Computed values

TiSi2(010) [Cmcm] grown on Ta5N6(10-10)
functional: r2SCAN+rVV10
work of separation: 4.35 J m-2
shortest interatomic distance across the interface: 2.07 Å
contact potential difference (CPD): -0.354 eV

Bi4Ta2O11 (P-1)
functional: HSE06 with spin-orbit coupling
relative weight of the Rashba component in the HSE06 conduction-band-edge spin texture: 0.00 %
ΔE_valley (VBM, HSE06): 0.000 meV
direct–fundamental bandgap difference ΔEg in HSE06 with SOC: 0.04 eV

C2/m NbAs2(10-1) on Fm-3m Xe(100)
functional: r2SCAN+rVV10
shortest interatomic distance across the interface: 3.87 Å
interface dipole potential step ΔV: 0.266 eV

La–GaP(110) interface
functional: r²SCAN
interface energy per unit area: -3.41 J m-2

Cu2GeTe3(010)/Y3Al5O12(110) interface
functional: r2SCAN+rVV10 with HSE06 band edges
remark: this method failed a lab check: a barrier's change between two metals on one substrate
n-SBH: 3.24 eV
p-SBH: 3.01 eV

Fddd Ag2SO4(001) on R-3m Ba3V2O8(0001)
functional: r2SCAN+rVV10 with HSE06 band edges
barrier height for holes going from Ag2SO4 to Ba3V2O8: -0.629 eV
barrier height for electrons going from Ba3V2O8 to Ag2SO4: -2.81 eV

monoclinic HfO2(11-1) grown on SnO2(110)
functional: r2SCAN+rVV10
work of separation: 2.37 J m-2
shortest interatomic distance across the interface: 2.04 Å
interface dipole potential step ΔV: -0.729 eV

WC(11-20) grown on Cu2MgSiSe4(010)
functional: r2SCAN+rVV10
remark: this method failed a lab check: work of separation
work of separation: 1.83 J m-2

Mg(0001) grown on Ti5Al2C3(0001)
functional: r2SCAN+rVV10
work of separation: 2.99 J m-2
shortest interatomic distance across the interface: 3.08 Å
contact potential difference (CPD): -0.964 eV

Co(0001)/baddeleyite-structured HfO2(111)
functional: r2SCAN+rVV10
interlayer distance at the interface: 1.72 Å

CaWN3 (C2/m)
functional: HSE06
calculated min. direct gap: 1.47 eV

hexagonal MoTe2(0001) covered by Rb2PtC2(11-20)
functional: r2SCAN+rVV10 with HSE06 band edges
barrier height for holes going from Rb2PtC2 to MoTe2: 0.875 eV
barrier height for electrons going from MoTe2 to Rb2PtC2: 1.15 eV

Pnma SrHfO3(001) on I-42d CuInS2(110)
functional: r2SCAN+rVV10 with HSE06 band edges
barrier height for holes going from SrHfO3 to CuInS2: -2.13 eV
barrier height for electrons going from CuInS2 to SrHfO3: 2.43 eV

Mo3Al2C(100)/HgCdTe2(001) [zincblende (100)] interface
functional: r2SCAN+rVV10 with HSE06 band edges
remark: this method failed a lab check: a barrier's change between two metals on one substrate
n-SBH: -0.121 eV
p-SBH: 0.554 eV

FePt(100) grown on Bi2Te2S(0001)
functional: r2SCAN+rVV10
shortest interatomic distance across the interface: 2.69 Å

Pt5Se4(001)/ZnSnP2(110) interface
functional: r2SCAN+rVV10 with HSE06 band edges
remark: this method failed a lab check: a barrier's change between two metals on one substrate
n-SBH: 1.09 eV
p-SBH: 0.625 eV

CuInTe2(001) covered by KCl(100)
functional: r2SCAN+rVV10 with HSE06 band edges
barrier height for holes going from KCl to CuInTe2: -1.96 eV
barrier height for electrons going from CuInTe2 to KCl: 3.81 eV

BaMoO3(100) grown on ScRh3(100)
functional: r2SCAN+rVV10
work of separation: 3.43 J m-2
shortest interatomic distance across the interface: 2.03 Å
contact potential difference (CPD): -1.44 eV

Fm-3m ThSe(100) on F-43m ZnS(110)
functional: r2SCAN+rVV10 with HSE06 band edges
remark: this method failed a lab check: a barrier's change between two metals on one substrate
n-SBH: 1.11 eV
p-SBH: 2.30 eV

Zr5Si3(10-10) grown on FeCo(110)
functional: r2SCAN+rVV10
work of separation: 4.19 J m-2
shortest interatomic distance across the interface: 2.42 Å
contact potential difference (CPD): -0.592 eV

SrZn2As2(10-11) covered by BiSe2(100)
functional: r2SCAN+rVV10 with HSE06 band edges
barrier height for holes going from BiSe2 to SrZn2As2: -1.13 eV
barrier height for electrons going from SrZn2As2 to BiSe2: -1.28 eV

Co2MnSi(110) grown on LaPt2(110)
functional: r2SCAN+rVV10
work of separation: 3.20 J m-2
shortest interatomic distance across the interface: 2.44 Å
contact potential difference (CPD): 1.39 eV

(011) Cu2CdIn2Se5 surface (C222_1)
functional: r²SCAN
E_vac − E_VBM: 5.16 eV

junction between Ge0.65625Si0.34375 and Si0.65625Ge0.21875Sn0.125, pseudomorphic on Ge0.9375Sn0.0625(001)
functional: HSE06 + spin-orbit coupling
barrier height for electrons going from Ge0.65625Si0.34375 to Si0.65625Ge0.21875Sn0.125: -0.124 eV
barrier height for holes going from Ge0.65625Si0.34375 to Si0.65625Ge0.21875Sn0.125: 0.141 eV
calculated Eg(Si0.34375Ge0.65625): 0.575 eV
calculated Eg(Si0.65625Ge0.21875Sn0.125): 0.592 eV

HfN(100) grown on BeSe(100)
functional: r2SCAN+rVV10
shortest interatomic distance across the interface: 1.64 Å
interface dipole potential step ΔV: -1.60 eV

junction between Ag0.5K0.5TaO3 and CaTiO3, pseudomorphic on SrTiO3(001)
functional: a dielectric-dependent hybrid + spin-orbit coupling
barrier height for holes going from Ag0.5K0.5TaO3 to CaTiO3: 0.279 eV
calculated Eg(K0.5Ag0.5TaO3): 3.50 eV
calculated Eg(CaTiO3): 3.83 eV

In(110)/YPtSb(110) interface, lattice match 3
functional: r2SCAN+rVV10 with HSE06 band edges
remark: this method failed a lab check: a barrier's change between two metals on one substrate
n-SBH: 0.682 eV
p-SBH: -0.0397 eV

Ge(111) covered by LiF(100), lattice match 3
functional: r2SCAN+rVV10 with HSE06 band edges
barrier height for holes going from LiF to Ge: -6.25 eV
barrier height for electrons going from Ge to LiF: 4.93 eV

SiS2(010) grown on tetragonal BaTiO3(100)
functional: r2SCAN+rVV10
work of separation: 0.441 J m-2
shortest interatomic distance across the interface: 2.79 Å
interface dipole potential step ΔV: -1.04 eV

Nd2O3(0001) covered by BaO(100)
functional: r2SCAN+rVV10 with HSE06 band edges
remark: 4f levels left out
barrier height for holes going from BaO to Nd2O3: 0.971 eV
barrier height for electrons going from Nd2O3 to BaO: -1.07 eV

Mn5Ni8Sn3 (Pm-3m)
functional: r²SCAN
formation energy from the elements: -0.23 eV per atom

junction between Al0.75Ga0.25As0.1875P0.5625Sb0.25 and Ge, pseudomorphic on Cd0.625Mg0.375S(110)
functional: HSE06 + spin-orbit coupling
barrier height for holes going from Al0.75Ga0.25As0.1875P0.5625Sb0.25 to Ge: -0.901 eV
calculated Eg(Al0.75Ga0.25As0.1875P0.5625Sb0.25): 1.50 eV
calculated Eg(Ge): 0.239 eV